First-principles data

At the r²SCAN level, barium monosilicide (BaSi) [P2_12_12_1, no. 19] shows a net magnetic moment μ of 0.00 μB per atom.
At the r²SCAN+rVV10 level, Zn15GeF32 [Cmmm, no. 65] (nonmagnetic calculation) shows a volume per atom of 11.7 Å^3/atom.
According to r²SCAN, the Sr-Nd-Cu compound SrNdCu4 [C2/m, no. 12] has a mass per unit volume of 6.49 g/cm3 and a total DOS at the Fermi energy of 0.546 per eV per atom.
At the HSE06 level, the copper aluminum iodide CuAlI4 [P-42c, no. 112] shows a ΔHf of -0.68 eV per atom.
At the r²SCAN level, a (001)-oriented surface of Sr-Ca-Cu-Al compound SrCaCu2Al [Imm2, no. 44] shows a surface energy per unit area of 0.67 J/m^2.
According to r²SCAN, the Ra-Pd compound Ra3Pd2 [P6_3/mmc, no. 194] has a mass per unit volume of 6.74 g/cm3, an energy relative to competing phases of 32 meV per atom, a cohesive energy (E_coh) of 2.92 eV per atom and a total DOS at the Fermi energy of 0.32 per eV per atom.
At the r²SCAN level, the nickel zirconium silicide Ni2ZrSi [P6_3/mmc, no. 194] shows a ΔHf of -0.76 eV per atom.
According to r²SCAN, a (210)-oriented surface of lithium strontium arsenide LiSrAs [Pnma, no. 62] (remark: on (210), N next to Li and Sr, H to As, Li and Sr) has a NH3 dissociation barrier relative to the adsorbed molecule at the r2SCAN level of 0.76 eV and an ETS for NH3 dissociation in r2SCAN of -0.07 eV.
According to the Wannier-Mott model (on r²SCAN's masses and permittivity), Sn2GeO6 [P4_2/mnm, no. 136] (remark: by the Wannier-Mott model) has a calculated Eb of the optical-gap exciton of 0.15 eV.
At the r²SCAN+rVV10 level, a (211)-oriented surface of gadolinium iridium telluride Gd4IrTe3 [I-43m, no. 217] shows a surface energy per unit area of 1.01 J/m^2.
According to r²SCAN, against HSE06's band edges, the point defect Li_Zn in Rb12Zn17GeS24 [C2, no. 5] has a depth of the donor charge transition level from the CBM of 1.37 eV, a deepest defect level measured from the nearest band edge of 1.26 eV and an acceptor ionisation energy (EA − EV) of 1.26 eV.
According to r²SCAN, Ta6Ni16Ge7C [Fm-3m] has a ΔHf of -0.44 eV per atom.
According to r²SCAN, a (100)-oriented surface of cadmium zinc oxide Cd2Zn3O5 [Pna2_1, no. 33] has an E_vac − E_VBM of 5.68 eV.
According to r²SCAN+rVV10, Rb2Mg17Te18 [Cmm2] has a net magnetic moment μ of 0.00 μB per atom.
According to r²SCAN, the copper indium germanide Cu6InGe [P4/mmm, no. 123] has a net magnetic moment μ of 0.00 μB per atom.
According to r²SCAN, the uranium nickel phosphide UNi2P2 [I4/mmm, no. 139] (nonmagnetic calculation) has a calculated energy gap of 0.00 eV.
At the r²SCAN level, a (001)-oriented surface of Zn2ScTi2TaO10 [Pbcm, no. 57] shows a surface energy per unit area of 0.98 J/m^2.
At the r²SCAN level, B5C2N5 [Pmma, no. 51] shows a net magnetic moment μ of 0.00 μB per atom.
According to r²SCAN, Y17Ga6CmO36 [Cm, no. 8] has a B0 of 149 GPa.
At the r²SCAN level, the (01-18) surface of Mn2Co2Ni2SnGe [R-3m] shows a surface energy per unit area of 1.59 J/m^2.
According to r²SCAN+rVV10, Hf2Si2SbTe [P4/nmm, no. 129] has a shear modulus G of 57 GPa and a tensile modulus of 134 GPa.
According to PBEsol, the copper beryllium aluminum oxide CuBe3AlO5 [R3m, no. 160] has a calculated energy gap of 2.36 eV.
At the HSE06 level, Sr2P2Se6 [P21/c] shows a ΔHf of -1.09 eV per atom.
At the HSE06 with spin-orbit coupling level, barium disilicide (BaSi2) [P4_332, no. 212] shows a calculated energy gap of 0.36 eV. In experiments on BaSi2 (phase not stated), the band gap is 1.3 eV (indirect, approximate).